Calculated properties

MgZn2WN4 [I-42m, tetragonal] / SOGGA11 / ΔE_f -0.28 eV per atom
V3NbRu2 [P4/mmm, tetragonal] / PET-OMAD-S (machine-learned potential) / ΔE_f -0.19 eV per atom
inverse spinel Fe3O4 / r2SCAN / softest optical mode frequency at q = 0 (negative if unstable) 135.1 cm⁻¹
ZrTiMoPd [F-43m, cubic] / MS-PBEl / mean density of states in a window of roughly ±0.2 eV centred on E_F 0.443 states/eV per atom / Fermi velocity averaged over the Fermi surface 3.748 10⁵ m/s
Cu2Ni2AgAuIn4 [Cm] / PBEsol / isotropic aggregate V_P 4.089 km s⁻¹ / polycrystalline shear wave velocity 2.005 km s⁻¹ / Debye temperature from elastic wave velocities 260.2 K
AuIn2 [P4/mmm] / optB88-vdW (remark: doubtful: it includes the strain energy of another functional's geometry) / ΔE_f -0.10 eV per atom [experimental value: AuIn2 (Fm-3m): formation enthalpy -18 kcal/mol (298.15 K)]
CuAu-I-type MnPd / LDA (VWN) / computed bandgap energy 0.00 eV
Ga4NP2Sb [P3m1, trigonal], +2% strain along the [1-100] axis, no transverse cell relaxation / PBEsol / mean density of states in a window of roughly ±0.2 eV centred on E_F 0.128 states/eV per atom / ΔE vs. the undeformed cell 2.472 meV per atom / stress along the uniaxial loading direction (positive for tension) 2.058 GPa
Rb2Li2HfSe4 [C222, orthorhombic] / PBEsol / polycrystalline shear wave velocity 1.508 km s⁻¹ / Debye temperature from elastic wave velocities 162.6 K
BeHgZn3S5 [R3m, rhombohedral] / PET-OMat-S+D3(BJ) (machine-learned potential) / cell volume per atom 19.5 Å3/atom
Cs2Y2S3Te [P3m1, trigonal], -1.5% biaxial strain parallel to (0001) / DD-RSH-CAM / computed minimum direct energy gap 2.711 eV
ScPdGa [Cmcm] / SevenNet-0 (machine-learned potential) (remark: without LO-TO splitting) / highest Γ-point phonon frequency 235 cm⁻¹
Al4P2AsSb [R3m, rhombohedral], -1.5% biaxial strain parallel to (0001) / GFN1-xTB (tight binding) / cell volume per atom 21.8 Å3/atom
BaFe2O6 [P-31m, trigonal] / HSE06 (remark: not the ground state) / bulk modulus B 105 GPa
NbFe2In [Fm-3m, cubic], (110) plane strained biaxially by +2%, remaining dimensions unchanged / PBEsol / computed bandgap energy 0.00 eV
LaScCu2O2Te2 [P4mm, tetragonal], in the unit cell of LuScCu2O2Te2 / r2SCAN / computed minimum direct energy gap 1.275 eV
In3Al3Sb2As4 [P3m1, trigonal], (11-20) plane strained biaxially by -3%, remaining dimensions unchanged / PBEsol (remark: without LO-TO splitting) / highest Γ-point phonon frequency 387 cm⁻¹
TiSTe [P6_3mc, hexagonal] / HSEsol / mean density of states in a window of roughly ±0.2 eV centred on E_F 0.322 states/eV per atom
ScZrCdZn [P4mm, tetragonal] / PBEsol / softest optical mode frequency at q = 0 (negative if unstable) 112.2 cm⁻¹ / basal-plane resistivity due to electron-phonon scattering at 300 K 59.28 micro-ohm cm / phonon-induced electrical resistivity in the c direction at 300 K 45.89 micro-ohm cm / EPC constant λ 0.354 / electronic MFP λ_e (T = 300 K) 3.808 nm
Sc3Zn4Si2 [P-62m, hexagonal] / HSE06 / mean density of states in a window of roughly ±0.2 eV centred on E_F 0.284 states/eV per atom
ordered Sn0.5Ge0.25Si0.25 [C2, monoclinic], uniaxial strain ε = +2.4% along [100] / PBEsol / mean density of states in a window of roughly ±0.2 eV centred on E_F 0.030 states/eV per atom / ΔE vs. the undeformed cell 4.224 meV per atom / stress along the uniaxial loading direction (positive for tension) 2.015 GPa
HfTiOS [P-3m1, trigonal] / HSE06 / mean density of states in a window of roughly ±0.2 eV centred on E_F 0.471 states/eV per atom
Ba2AuCu [Fm-3m, cubic] / LDA (VWN) / mean density of states in a window of roughly ±0.2 eV centred on E_F 0.941 states/eV per atom
CaCu2 [Imma, orthorhombic] / MACE-MPA-0 (machine-learned potential) / softest optical mode frequency at q = 0 (negative if unstable) 91.95 cm⁻¹
TaNb2Cu6In3 [Cmmm] / BEEF-vdW / computed bandgap energy 0.00 eV
Cs2CdMgI2Br4 [I4/mmm] / DD-r2SCANH / computed minimum direct energy gap 3.436 eV
Ba3As2P4N8O6 [P-1, triclinic], +2.4% strain along the [001] axis, no transverse cell relaxation / PBEsol (remark: without LO-TO splitting) / highest Γ-point phonon frequency 1150 cm⁻¹
Mg2Zn2CdS5 [Cm, monoclinic] / LDA / CBM effective mass 0.19 m_e
YSbO3 [R3m] / PBEsol / softest optical mode frequency at q = 0 (negative if unstable) 131.2 cm⁻¹ / mean clamped-ion dielectric constant 4.055 / orientationally averaged refractive index in the long-wavelength limit 2.014 / extraordinary minus ordinary refractive index -0.080
La2Ge2Te [R-3m, rhombohedral] / PBEsol / a 4.379 Å / c-axis length 24.44 Å / mass per unit volume 6.759 g/cc / nearest-neighbor distance averaged over all atoms 2.933 Å
Lu2S [P6_3mc, hexagonal] / r2SCAN / ΔE_f -1.39 eV per atom
NaMg2InSe3S [Cm, monoclinic] / HSE06 / ΔE_f -1.19 eV per atom